First-principles data

Within DFT-HSE06, Ge on La's site next to a vacancy of O in hexagonal La2O3 [P-3m1] (charge 0, spin 1/2, on the O site with 4 La at a mean 2.39 Å, about Cs symmetry, nucleus: Ge with 2 O at 1.91 Å, part of the defect and with the most spin) (remark: this charge is never the stable one; the isotropic part lacks core polarization) is found to have a smallest-magnitude principal value of the ⁷³Ge hyperfine tensor of 23.8 MHz, a ⁷³Ge principal hyperfine coupling constant of intermediate magnitude of 26.3 MHz and a germanium-73 hyperfine interaction along the principal axis of strongest coupling of -48.4 MHz.